rSCAN predicts that an atomically thin sheet of HfSTe has a N(E) within ~0.2 eV of EF of 0.144 states/eV per atom. PBEsol predicts that HgZnSiS4 (space group I-4) has a harmonic mean of the directional hole effective masses of 0.712 m₀. PBE predicts that tetragonal GeSi₂ (space group I4₁/amd, No. 141) has an incompressibility of 80 GPa. PBE+D3(BJ) predicts that a sheet of TaS2 (two layers, turned 180°, S over a hollow) has a work function Φ of 6.0 eV. MACE-MPA-0 (machine-learned potential) predicts that trigonal Cd₂EuSb₂ (space group P3̄m1, No. 164) has a cell volume per atom of 30 A^3/atom. PBE+D3(BJ) gives hexagonal MoS₂Se₂W (space group P6̄m2, No. 187) (4 + 4 superlattice) a stiffness matrix element C44 of 21.91 GPa and a Poisson's ratio from the Hill-averaged bulk and shear moduli of 0.203. MS2 predicts that Mg2AuAgZn2 (space group P-6m2) has a N(E) within ~0.4 eV of EF of 0.275 states/eV per atom. PBE predicts that Mg2Zn2S2SeTe (space group P1) (2 + 2 superlattice) has an effective mass of electrons of 0.18 m₀.